alpha-quartz GeO₂ (P3₁21, #152), F atom occupying an O lattice site paired with a Si atom occupying a Ge lattice site, C1 geometry, q = +1
functional: HSE06 at r2SCAN's lattice
bond length F-Si (at the defect): 1.582 Å